DFT results

formula  space group  case  method  remark  result
melt-quenched TiN interlayer about 10 Å thick between bcc W(110) electrodes  -  the lowest in energy of 3 small samples, listed from the bottom up, close-packed rows parallel  DFT (PBEsol)  the same calculation in r2SCAN missed its lab check; a learned potential made the glass; the film is partly ordered  rigid work of separation (at the weakest rigid cut) 5.21 J/m²; relaxed work of separation (at the weakest rigid cut) 3.35 J/m²; rigid work of separation (between the lower W and the TiN) 7.74 J/m²; rigid work of separation (between the TiN and the upper W) 5.84 J/m²
fcc Al(111) / ~10 Å melt-quenched TaN / fcc Al(111) junction  -  mean of 3 small samples, listed from the bottom up, close-packed rows parallel, the two leads twinned  r2SCAN meta-GGA  this method missed its lab check; a learned potential made the glass; the film is partly ordered  rigid work of separation (at the weakest rigid cut) 1.78 J/m²
Al-terminated θ-CuAl2(110) / about 5 Å of melt-quenched TiN / Al-terminated θ-CuAl2(110) junction  -  the lowest in energy of 3 small samples, listed from the bottom up, close-packed rows parallel  DFT (PBEsol)  the same calculation in r2SCAN missed its lab check; a learned potential made the glass; the film has reacted with the leads  rigid work of separation (at the weakest rigid cut) 2.69 J/m²; relaxed work of separation (at the weakest rigid cut) 2.58 J/m²; rigid work of separation (between the lower CuAl2 and the TiN) 3.07 J/m²; rigid work of separation (between the TiN and the upper CuAl2) 2.99 J/m²
the fcc Al(111) / about 10 Å of melt-quenched TiN / fcc Al(111) junction  -  mean of 3 small samples, listed from the bottom up, close-packed rows parallel, the two leads aligned  r2SCAN meta-GGA  this method missed its lab check; a learned potential made the glass; the film has reacted with the leads  rigid work of separation (at the weakest rigid cut) 1.81 J/m²; relaxed work of separation (at the weakest rigid cut) 1.63 J/m²
silicon nitride  P6₃/m, #176  cleavage along the (0001) plane, β-Si3N4-type structure, cut between atomic planes 1.45 Å apart, with Si and N outermost on both sides  r2SCAN meta-GGA  not checked against measurements  rigid work of separation (both faces together, unrelaxed) 7.67 J/m²; peak traction (in rigid separation) 62.2 GPa; opening at the peak traction 0.45 Å; rigid work of separation per broken bond 4.00 eV
the C11b WSi2(110) / about 10 Å of melt-quenched TaN / C11b WSi2(110) junction  -  mean of 3 small samples, listed from the bottom up, close-packed rows parallel  r2SCAN meta-GGA  this method missed its lab check; a learned potential made the glass  rigid work of separation (at the weakest rigid cut) 3.84 J/m²; relaxed work of separation (at the weakest rigid cut) 2.85 J/m²
Ru/a-TaN/Ru junction with an approximately 15 Å film of melt-quenched TaN between hcp Ru(0001) slabs  -  the lowest in energy of 3 small samples, listed from the bottom up, close-packed rows parallel  RPBE  the same calculation in r2SCAN missed its lab check; a learned potential made the glass  rigid work of separation (at the weakest rigid cut) 3.37 J/m²; relaxed work of separation (at the weakest rigid cut) 1.97 J/m²; rigid work of separation (between the lower Ru and the TaN) 3.37 J/m²; rigid work of separation (between the TaN and the upper Ru) 4.68 J/m²
CsCl-type RuAl(110) / about 5 Å of melt-quenched TaN / CsCl-type RuAl(110) junction  -  the lowest in energy of 3 small samples, listed from the bottom up, close-packed rows parallel  RPBE  the same calculation in r2SCAN missed its lab check; a learned potential made the glass; the film has reacted with the leads  rigid work of separation (at the weakest rigid cut) 3.73 J/m²; relaxed work of separation (at the weakest rigid cut) 2.80 J/m²; rigid work of separation (between the lower RuAl and the TaN) 3.73 J/m²; rigid work of separation (between the TaN and the upper RuAl) 4.08 J/m²
NbC  Fm-3m  cleavage on the (110) plane, cut between atomic planes 1.58 Å apart, with Nb and C outermost on both sides  RPBE on rescaled r2SCAN geometries  not checked against measurements; may be of another magnetic state  rigid work of separation (both faces together, unrelaxed) 6.44 J/m²; peak traction (in rigid separation, estimated at r2SCAN's peak opening) 43.9 GPa
fcc Ir(111) / ~5 Å melt-quenched TaN / fcc Ir(111) junction  -  the lowest in energy of 3 small samples, listed from the bottom up, close-packed rows parallel, the two leads twinned  DFT (PBEsol)  the same calculation in r2SCAN missed its lab check; a learned potential made the glass  rigid work of separation (at the weakest rigid cut) 2.68 J/m²; relaxed work of separation (at the weakest rigid cut) 1.33 J/m²; rigid work of separation (between the lower Ir and the TaN) 5.95 J/m²; rigid work of separation (between the TaN and the upper Ir) 6.08 J/m²
melt-quenched TiN interlayer about 5 Å thick between bcc Mo(110) electrodes  -  the lowest in energy of 3 small samples, listed from the bottom up, close-packed rows parallel  RPBE  the same calculation in r2SCAN missed its lab check; a learned potential made the glass; the film has reacted with the leads  rigid work of separation (at the weakest rigid cut) 4.29 J/m²; relaxed work of separation (at the weakest rigid cut) 2.96 J/m²; rigid work of separation (between the lower Mo and the TiN) 4.76 J/m²; rigid work of separation (between the TiN and the upper Mo) 4.53 J/m²
alumina  R3̄c, #167  cleavage along the (101̄0) plane, corundum-type structure, cut between atomic planes 1.15 Å apart, with O outermost on both sides  PBEsol on rescaled r2SCAN geometries  not checked against measurements  rigid work of separation (both faces together, unrelaxed) 7.29 J/m²; peak traction (in rigid separation, estimated at r2SCAN's peak opening) 52.4 GPa
the fcc Rh(111) / about 5 Å of melt-quenched TiN / fcc Rh(111) junction  -  the lowest in energy of 3 small samples, listed from the bottom up, close-packed rows parallel, the two leads aligned  r2SCAN meta-GGA  this method missed its lab check; a learned potential made the glass; the film has reacted with the leads  rigid work of separation (at the weakest rigid cut) 3.39 J/m²; relaxed work of separation (at the weakest rigid cut) 2.52 J/m²; rigid work of separation (between the lower Rh and the TiN) 4.56 J/m²; rigid work of separation (between the TiN and the upper Rh) 3.39 J/m²
niobium trialuminide  I4/mmm, #139  cleavage along the (001) plane, D022 structure, cut between atomic planes 2.14 Å apart, with Al outermost on one side and Nb and Al on the other  PBEsol on rescaled r2SCAN geometries  not checked against measurements  rigid work of separation (both faces together, unrelaxed) 4.68 J/m²; peak traction (in rigid separation, estimated at r2SCAN's peak opening) 29.3 GPa
Ru/a-TiN/Ru junction with an approximately 15 Å film of melt-quenched TiN between hcp Ru(0001) slabs  -  mean of 3 small samples, listed from the bottom up, close-packed rows parallel  r2SCAN meta-GGA  this method missed its lab check; a learned potential made the glass  rigid work of separation (at the weakest rigid cut) 3.60 J/m²; relaxed work of separation (at the weakest rigid cut) 2.68 J/m²
the C54 TiSi2(001) / about 5 Å of melt-quenched TiN / C54 TiSi2(001) junction  -  the lowest in energy of 3 small samples, listed from the bottom up, close-packed rows parallel, with a the shortest axis and c the longest  r2SCAN meta-GGA  this method missed its lab check; a learned potential made the glass; the film has reacted with the leads; it has moments that may be an artifact  rigid work of separation (at the weakest rigid cut) 3.71 J/m²; rigid work of separation (between the lower TiSi2 and the TiN) 3.85 J/m²; rigid work of separation (between the TiN and the upper TiSi2) 4.02 J/m²